First-principles data

crystal, space group, theory, remark, mixing enthalpy with respect to Cm Al2PAs and Cm In2PAs [meV atom⁻¹]
InAlPAs, Cm, PW91, doubtful: it includes the strain energy of another functional's geometry, 4.979